First-principles data

r²SCAN predicts that the (11-20) surface of K2PtC2 (P-3m1) (5.1 Å film) has a computed energy band gap of 0.87 eV.
GGA-PBEsol predicts that BaSrTiHfO6 (I-4) has a computed energy band gap of 2.56 eV.
HSE predicts that trigonal SnGe₂SeTe₂ (P3m1, no. 156) has a computed energy band gap of 0.54 eV.
HSE06@PBE gives tetragonal BaPbHf₂O₆ (I-42m, no. 121) a computed energy band gap of 4.63 eV.
GGA-PBE gives orthorhombic ordered W₀.₂₅Mo₀.₇₅ (010) (Immm, no. 71) (4.4 Å film) a computed energy band gap of 0.00 eV.
HSE06@PBE gives orthorhombic Ga₃PAs₂ (010) (Imm2, no. 44) (11.8 Å film) a computed energy band gap of 1.59 eV.
GGA-PBEsol gives tetragonal K₅Ca₂P₃ (I4/mmm, no. 139) a computed energy band gap of 0.43 eV.
r²SCAN predicts that orthorhombic TiNbO₄ (100) (Cmmm, no. 65) (6.6 Å film) has a computed energy band gap of 0.00 eV.